[r2SCAN+rVV10] adsorbate-free W(110), surface W atom (bonded to 10 W, and to O of the adsorbate; level with the adsorbate-free surface's top heavy atom; one of 3 alike) beside intact adsorbed OH, coverage 0.88 × 10¹⁴ cm⁻²: shortest W–W bond = 2.68 Å, longest W–W bond length = 3.19 Å, substrate–adsorbate bond distance d(W–O) = 2.23 Å